Computed values

Within r2SCAN on r2SCAN+rVV10 geometries, a C atom (in C6H17HfN2O; bonded to 2 H, N and C; C-N 1.49 Å, C-C 1.52 Å) of the adsorbed product of the step O-Hf(NEtMe)3* + H2O → O-Hf(NEtMe)2(OH)* + HNEtMe (earlier: Hf(NEtMe)4 binds at O-H and loses NEtMe as HNEtMe) on amorphous InGaZnO4 with a surface OH density of 6.9 nm⁻² (surface coverage 0.86 nm⁻²) (remark: one small patch, and a learned potential made the glass; the surface is metastable, as it has a lower form; the product may have lower forms) is found to have a Bader charge of C (ground state) of 0.35 e, a Bader charge of C (with the core hole, counting its charge) of -0.75 e and an adsorbate's gain of Bader electrons with the core hole (which overstates the charge transfer) of 0.16. An O atom (bonded to 2 In, 1 Ga and 1 Zn; 3.52 Å from the defect) at an O vacancy with one H 2.6 Å away (charge -1; as H on metal; the missing O was bonded to 3 In and 1 Zn; the metals nearest to the vacant site are Ga at 1.7 Å, In at 1.7 Å, In at 2.5 Å, In at 2.9 Å and Zn at 3.2 Å) in In-Ga-Zn oxide (amorphous, 4:1:1 metal atomic ratio) was studied in r2SCAN (remark: such values missed their lab check; a learned potential made the glass; metals trap two of the electrons, and in HSE06 such forms are almost never as stable as charge +1), where its quadrupole coupling C_Q of ¹⁷O equals -2.25 MHz and its field-gradient asymmetry η equals 0.11.